First-principles data

According to LAK on r2SCAN geometries, a Ga atom (neighbours O at 1.88, 1.95 and 1.98 Å; nearest metal Ga at 3.16 Å; 1.7 Å from the defect) with the most spin in its sphere at an O vacancy holding one H (charge 0; as H on metal; the missing O was bonded to 3 Ga; nearest metals Ga at 1.7 Å, Ga at 2.5 Å, Ga at 2.7 Å, Ga at 3.2 Å and Ga at 3.7 Å) in amorphous Ga2O3 (remark: a learned potential made the glass; this form is never the stable one in HSE06) has a Ns↑ − Ns↓ in the atom's PAW sphere of 0.246 electrons, a p contribution to the atom's net spin in its projector augmented-wave (PAW) sphere of 0.121 electrons and a net spin of d character in the atom's projector augmented-wave sphere of -0.002 electrons.
At the DD-r2SCAN level, Au on Si's site next to interstitial Li in diamond cubic Si in Fd-3m (net spin 1 μB at charge -1 and 0 μB at charge -2) shows a (2-/1-) level relative to the valence band maximum of 1.12 eV and a (2-/1-) level's depth below the conduction band minimum of 0.03 eV.
According to r²SCAN, diplatinum silicide in I4/mmm (in shear on (011) along [11-1], other stresses relaxed) (remark: this method missed its lab check; the crystal gives way abruptly) has an ideal shear strength (first maximum of the true stress) of 3.54 GPa.
According to r²SCAN, an In atom (bonded to 5 O; 3.65 Å from the defect) at interstitial H (charge -1; as a hydroxyl; nearest metals In at 2.7 Å, Zn at 2.7 Å, Ga at 2.8 Å, Zn at 2.8 Å and Zn at 3.3 Å) in amorphous In-Ga-Zn oxide (In:Ga:Zn = 5:1:6) (remark: such values missed their lab check, which had only other elements; a learned potential made the glass; it may ionize in a larger cell; metals trap two of the electrons, and in HSE06 such forms are almost never as stable as charge +1) has a C_Q (e²qQ/h) of ¹¹⁵In of 282 MHz and a quadrupolar asymmetry parameter ηQ of 0.82.
At the ωB97M-V/SMD//B3LYP-D4 level, the aqueous oxidation of the Si-H bond of SiH(GeH3)2-H (a cluster model of SiGe) by H2O2 with F⁻ (3 further explicit waters, etchant at 1 mol/L, its parts already together, multistep oxidation) (remark: this method missed its lab check) shows a ΔE‡_elec(gas) contribution to ΔG‡ (25 °C) of 17.1 kJ/mol, a continuum solvation component of the Gibbs free energy barrier at 25 °C of 74.4 kJ/mol, a contribution of the zero-point energy change to the free energy of activation at 25 °C of -9.1 kJ/mol, a thermal enthalpy component of the free energy barrier at 25 °C of 1.5 kJ/mol and an activation entropy term −TΔS‡ at 25 °C of 48.0 kJ/mol.
At the HSE06 level, F on O's site in amorphous Ga-Zn oxide (Ga:Zn = 5:1) (mean over 3 sites with 3 Ga around the defect's anion) (remark: a learned potential made the glass; not checked against measurements; a lower hop is often missed; one hop doesn't show how mobile it is) shows a lowest single-hop migration barrier of F, charge +1 of 1.33 eV.
According to ωB97X-D3(BJ), an intermediate local minimum on the potential energy surface of the gas-phase protolysis MoOCl3 + N2H4 → MoO(NH2NH)Cl2 + HCl (doublet, whose only reacting bonds are the old H-N and the new Mo-N, off the path) has an entropy with respect to the infinitely separated reactants (298 K, 1 bar) of -181.9 J/(mol K), a bond length d_Cl–H of the additional bond between the two reacting species of 1.91 Å, a MBO of the extra Cl–H bond between the two reactants of 0.30, a q_Hirshfeld (first reactant fragment) of -0.38 e and a spin density summed over the first reactant's atoms of 0.97.
According to r2SCAN on r2SCAN+rVV10 geometries, the reaction Si-N + H2 → Si-H + H-N of one molecule with one Si-N bond in Si4O5N2 in the amorphous state (at one 1.8 Å bond picked for a low transition state, with the attacked Si bonded to 3 N and 1 O, and the leaving N to 3 Si at angles of 88° and 129° to the bond) (remark: the same calculation in r2SCAN+rVV10 missed its lab check on reaction energies; a learned potential made the glass) has an overall reaction energy from the free gas molecule and guest-free glass to the product (negative if downhill) of 0.01 eV.
At the r2SCAN-D4/SMD//B3LYP-D4 level, the aqueous oxidation of the Si-H bond of SiH2(OH)-H by HO2⁻ (3 further explicit waters, etchant at 1 mol/L, multistep oxidation) (remark: this method missed its lab check) shows a largest free energy barrier at 25 °C measured from the reactants or any preceding minimum of 30.9 kJ/mol and a log10 of the Eyring rate constant per bond (s⁻¹) at 25 °C and 1 M etchant of 7.4.
According to RPBE at r2SCAN's lattice, Al on Si's site next to Zr on Si's site in α-quartz SiO2 in P3221 (charge 0, C1 symmetry, local vibrational mode: the only one, mostly of atoms other than the defect's Al, in a phonon gap) (remark: its lab check passed, but had no case like this) has a harmonic frequency of 967 cm-1.
According to HSE06, a Si dangling bond (backed by two C and one N) with added SH near the interface of nitrided SiO2 on 4H-SiC(11-20) (0.7 Å into the 4H-SiC from interface 2) (remark: one site in one model; shallow levels aren't counted; a lower structure may be missing) has an energetically favoured defect charge q throughout the energy gap of 4H-SiC of 0.00 e.
At the PBEsol level, amorphous-phase Ni30Al45N25 (melt-quenched) (remark: its elements have begun to separate, so it may depend on the cell's size; not fully relaxed; a learned potential made the glass) shows a mass density (ρm) of 4.67 g/cc.